First-principles data

## ScHf6TiN10 in C2/m
DFT (r2SCAN) results
ρ_calc: 10.41 g/cm^3
energy relative to competing phases: 20 meV/atom
cohesive energy (E_coh): 7.17 eV atom⁻¹
N(E_F): 0.06 per eV per atom

## HfTa5N10 in Amm2
DFT (r2SCAN) results
ρ_calc: 9.75 g/cm^3
energy relative to competing phases: 84 meV/atom
cohesive energy (E_coh): 7.13 eV atom⁻¹
N(E_F): 0.41 per eV per atom

## Sr3LaTi4O12 in Im-3
DFT (r2SCAN) results
ρ_calc: 5.43 g/cm^3
energy relative to competing phases: 1 meV/atom
cohesive energy (E_coh): 6.60 eV atom⁻¹
N(E_F): 0.21 per eV per atom

## LaPt in Cmcm
DFT (r2SCAN) results
ρ_calc: 10.96 g/cm^3
energy relative to competing phases: -78 meV/atom
cohesive energy (E_coh): 6.08 eV atom⁻¹
N(E_F): 0.74 per eV per atom

## CuAuBe4 in F-43m
DFT (r2SCAN) results
ρ_calc: 8.38 g/cm^3
cohesive energy (E_coh): 3.92 eV atom⁻¹
N(E_F): 0.127 per eV per atom

## PbLu6Bi9Te24 in Cm
r2SCAN+rVV10 results
ρ_calc: 7.52 g/cm^3
energy relative to competing phases: 35 meV/atom
cohesive energy (E_coh): 3.56 eV atom⁻¹
N(E_F): 0.18 per eV per atom

## Al2SbAs in P3m1
r2SCAN+rVV10 results
ρ_calc: 4.02 g/cm^3
energy relative to competing phases: 51 meV/atom
cohesive energy (E_coh): 3.71 eV atom⁻¹

## Na2Ca3Co8Ge8 in I4/mmm
r2SCAN+rVV10 results
ρ_calc: 5.94 g/cm^3
energy relative to competing phases: 21 meV/atom
cohesive energy (E_coh): 4.18 eV atom⁻¹
N(E_F): 0.35 per eV per atom

## LaAlS3 in C2/c
r2SCAN+rVV10 results
ρ_calc: 3.54 g/cm^3
energy relative to competing phases: 61 meV/atom
cohesive energy (E_coh): 5.32 eV atom⁻¹

## Nb4Mo10P7S14 in P-6
r2SCAN+rVV10 results
ρ_calc: 5.57 g/cm^3
energy relative to competing phases: 26 meV/atom
cohesive energy (E_coh): 5.39 eV atom⁻¹
N(E_F): 0.24 per eV per atom

## Ta8Re4Au3 in I4/mmm
DFT (r2SCAN) results
ρ_calc: 18.30 g/cm^3
energy relative to competing phases: 101 meV/atom
cohesive energy (E_coh): 7.10 eV atom⁻¹
N(E_F): 0.47 per eV per atom

## ordered Mg0.5Hg0.5SnAs2 in I-4
r2SCAN+rVV10 results
ρ_calc: 5.71 g/cm^3
energy relative to competing phases: 13 meV/atom
cohesive energy (E_coh): 2.93 eV atom⁻¹

## Ir10Cu4Au16Be10Al5 in I4/m
DFT (r2SCAN) results
ρ_calc: 15.05 g/cm^3
energy relative to competing phases: 17 meV/atom
cohesive energy (E_coh): 4.82 eV atom⁻¹
N(E_F): 0.19 per eV per atom

## Ge4SbTe3 in R-3m
r2SCAN+rVV10 results
ρ_calc: 5.97 g/cm^3
cohesive energy (E_coh): 3.30 eV atom⁻¹
N(E_F): 0.238 per eV per atom

## L12 ZrRh3 in Pm-3m
DFT (r2SCAN) results
ρ_calc: 10.95 g/cm^3
energy relative to competing phases: -113 meV/atom
cohesive energy (E_coh): 6.24 eV atom⁻¹
N(E_F): 0.81 per eV per atom

## LaSbSiO6 in P312
DFT (r2SCAN) results
ρ_calc: 5.61 g/cm^3
energy relative to competing phases: 35 meV/atom
cohesive energy (E_coh): 5.82 eV atom⁻¹

## LiSbSeS in Pnma
r2SCAN+rVV10 results
ρ_calc: 4.23 g/cm^3
energy relative to competing phases: 6 meV/atom
cohesive energy (E_coh): 3.31 eV atom⁻¹

## Cu15PdGa16Se16S15I in P1
r2SCANh results
ρ_calc: 5.12 g/cm^3
energy relative to competing phases: 39 meV/atom

## Ti3Cu2C2 in R-3m
DFT (r2SCAN) results
ρ_calc: 5.75 g/cm^3
energy relative to competing phases: 101 meV/atom
cohesive energy (E_coh): 5.84 eV atom⁻¹
N(E_F): 0.36 per eV per atom

## InGaSb2 in I-42d
DFT (r2SCAN) results
ρ_calc: 5.58 g/cm^3
energy relative to competing phases: 7 meV/atom
cohesive energy (E_coh): 2.82 eV atom⁻¹

## Th3HfO8 in Pm-3m
DFT (r2SCAN) results
ρ_calc: 10.16 g/cm^3
energy relative to competing phases: 109 meV/atom
cohesive energy (E_coh): 7.89 eV atom⁻¹

## RbZr8Cl8 in R-3m
r2SCAN+rVV10 results
ρ_calc: 4.10 g/cm^3
energy relative to competing phases: 43 meV/atom
cohesive energy (E_coh): 5.01 eV atom⁻¹
N(E_F): 0.40 per eV per atom

## Zr4Zn12H in C2/m
DFT (r2SCAN) results
ρ_calc: 7.38 g/cm^3
cohesive energy (E_coh): 2.80 eV atom⁻¹
N(E_F): 0.332 per eV per atom

## Zr6Tc3Ni13Si7 in R3m
DFT (r2SCAN) results
ρ_calc: 7.80 g/cm^3
energy relative to competing phases: 46 meV/atom
cohesive energy (E_coh): 5.75 eV atom⁻¹
N(E_F): 0.64 per eV per atom

## MoAs2Te2 in P3m1
r2SCAN+rVV10 results
ρ_calc: 6.44 g/cm^3
energy relative to competing phases: 9 meV/atom
cohesive energy (E_coh): 3.60 eV atom⁻¹

## In2V3Cl8 in C2/m
r2SCAN+rVV10 results
ρ_calc: 3.47 g/cm^3
energy relative to competing phases: 30 meV/atom
cohesive energy (E_coh): 3.86 eV atom⁻¹

## V3Co4Be7Si in Fm-3m
DFT (r2SCAN) results
ρ_calc: 5.45 g/cm^3
energy relative to competing phases: 46 meV/atom
cohesive energy (E_coh): 4.57 eV atom⁻¹
N(E_F): 0.43 per eV per atom

## Mn6Co13 in R-3
DFT (r2SCAN) results
ρ_calc: 8.23 g/cm^3
energy relative to competing phases: 3 meV/atom
cohesive energy (E_coh): 4.39 eV atom⁻¹
N(E_F): 0.31 per eV per atom

## BeAl2Ge2O8 in I4_1/acd
DFT (r2SCAN) results
ρ_calc: 4.63 g/cm^3
energy relative to competing phases: 18 meV/atom
cohesive energy (E_coh): 5.75 eV atom⁻¹

## PdAuBi3 in Pm
r2SCAN+rVV10 results
ρ_calc: 12.22 g/cm^3
energy relative to competing phases: 49 meV/atom
cohesive energy (E_coh): 3.27 eV atom⁻¹
N(E_F): 0.45 per eV per atom

## K2Hf4Zr2C3O6 in C2/m
DFT (r2SCAN) results
ρ_calc: 7.47 g/cm^3
energy relative to competing phases: 52 meV/atom
cohesive energy (E_coh): 6.96 eV atom⁻¹
N(E_F): 0.15 per eV per atom

## Rb5Mn2O8(O2)2 in P2_1/m
DFT (r2SCAN) results
ρ_calc: 3.07 g/cm^3
energy relative to competing phases: 42 meV/atom
cohesive energy (E_coh): 3.78 eV atom⁻¹